Calculated properties

crystal	space group	system	theory	remark	result
Ti3Ni3Ge2Si	P-62m	neutral Si-on-Ge antisite, 27-atom cell, from the pure elements	r2SCAN-L	doubtful: it includes the strain energy of another functional's geometry	formation energy E_f -0.43 eV
CeBr3	P63/m	-	DFT (r2SCAN)	doubtful: the cell isn't fully relaxed	mean atomic volume 31.2 Å3/atom